Simulation summary

With r2SCAN+rVV10 and r2SCAN, we obtain for beryllium phosphinate (Be(H2PO2)2) [P41212] an electron–LO-phonon coupling constant αe of 4.44, an electron polaron binding energy of 295 meV and an αh of 5.56.
Calculations on Ti2Sn3O10 [Cmm2] with r2SCAN yield an electron–LO-phonon coupling constant αe of 3.78, an electron polaron binding energy of 251 meV, a polaron mass for electrons of 5.1 m₀, an αh of 4.23, a hole polaron binding energy of 284 meV and a polaronic hole mass of 7.5 m₀.
Calculations on silver lanthanum double molybdate (LaAgMo2O8) [I-4] with r2SCAN yield an electron–LO-phonon coupling constant αe of 3.80 and an electron polaron binding energy of 196 meV.
With r2SCAN, we obtain for dithorium oxide phosphate (Th2O(PO4)2) [Cmce] an electron–LO-phonon coupling constant αe of 5.63 and an αh of 7.18.